Simulation summary

| compound | space group | system | theory | remark | surface energy γ [J m-2] |
|---|---|---|---|---|---|
| tetragonal SnPdNa₂Se₄ | No. 140 | (100) surface plane | r2SCAN meta-GGA | - | 0.18 |
| triclinic WSn₄Ti₁₅O₄₀ | No. 1 | (11̄0) surface plane | r2SCAN meta-GGA | may be polar | 1.12 |
| AgTaO3 | Pnma | (101) surface | r2SCAN meta-GGA | - | 0.99 |
| triclinic AlCsAs₂S₅ | No. 1 | (111̄) surface plane | r2SCAN meta-GGA | - | 0.31 |
| rhombohedral Pt₉Y₂La | No. 166 | (011̄2) surface plane | r2SCAN meta-GGA | - | 1.57 |
| ZrOsB | P-62m | (30-31) surface | r2SCAN meta-GGA | - | 3.04 |
| hexagonal AlNbCo₂ | No. 194 | (101̄6) surface plane | r2SCAN meta-GGA | - | 2.62 |
| Pd2CuB | Cmcm | (010) surface | r2SCAN meta-GGA | - | 1.61 |
| tetragonal CuAcSb₂ | No. 139 | (101) surface plane | r2SCAN+rVV10 | - | 0.91 |
| monoclinic PbVO₄H | No. 7 | (021) surface plane | r2SCAN+rVV10 | - | 0.44 |
| orthorhombic magnesium indium oxide (MgIn₂O₄) | No. 74 | (001) surface plane | r2SCAN meta-GGA | may be polar | 1.51 |
| BaCuSi | Immm | (112) surface | r2SCAN meta-GGA | - | 0.65 |
| orthorhombic HfZn₄Lu₂O₄S₅ | No. 21 | (510) surface plane | r2SCAN meta-GGA | - | 0.81 |
| orthorhombic Pd₅Fe | No. 65 | (151) surface plane | r2SCAN meta-GGA | - | 1.73 |
| orthorhombic AcYO₃ | No. 62 | (100) surface plane | r2SCAN meta-GGA | - | 1.09 |
| tetragonal ZnCoFe₆ | No. 123 | (001) surface plane | r2SCAN meta-GGA | - | 1.74 |
| orthorhombic NiWB | No. 62 | (001) surface plane, no spin | r2SCAN meta-GGA | - | 3.30 |
| triclinic Al₂CuSiO₆ | No. 1 | (111̄) surface plane | r2SCAN+U | may be polar | 1.42 |
| orthorhombic Al₂FeTb | No. 63 | (170) surface plane | r2SCAN meta-GGA | - | 1.39 |
| tetragonal Be₃Zn₂CdHg₂Te₈ | No. 81 | (103) surface plane | r2SCAN+rVV10 | - | 0.54 |
| orthorhombic GaTaSi | No. 43 | (100) surface plane | r2SCAN meta-GGA | - | 2.12 |
| YHf2B6 | P6/mmm | (21-31) surface | r2SCAN meta-GGA | - | 2.83 |
| tetragonal CaRbAs | No. 129 | (001) surface plane | r2SCAN+rVV10 | - | 0.26 |
| monoclinic BeSrI₄ | No. 14 | (102) surface plane | r2SCAN+rVV10 | - | 0.21 |